* BaSr2O3 (Immm), Immm order: DFT-HSE06 calculated band gap 3.91 eV
* Cd3Pb2Se3TeS (Cm): DFT-HSE06 calculated band gap 2.02 eV